DFT results

Crystal, Symmetry, Method, Result
Cu₇Al, "Fm-3m, #225", r²SCAN, bulk modulus 156 GPa
MoOF3, Cm, HSE06, calculated minimum vertical gap between the valence and conduction bands 1.70 eV
KYGe₂Br₈, "P-1, #2", r2SCAN+rVV10, DOS effective mass m_d* of the conduction band 3.5 m_e; effective density of states for electrons at room temperature 1.6e+20 per cm³; ΔE to next CB 0.06 eV; effective mass of a hole (m*_h) 1.6 m_e; density-of-states mass m_d* for holes 2.5 m_e; hole effective density of states (Nv) at room temperature 9.8e+19 per cm³
PbIBr, Pnma, r2SCAN+rVV10, electron effective mass along the b axis 0.31 m_e; m_e*[100] 0.60 m_e; effective mass of electrons along the crystallographic c axis 0.62 m_e